W diffusion along the Σ7 (21-30)[0001] symmetric tilt grain boundary in hcp Ru by DFT (PBEsol) (remark: the same calculation in r2SCAN missed its lab check; may depend on the cell's width) -> migration barrier of the W interstitial or interstitialcy (along [4-510]) 4.17 eV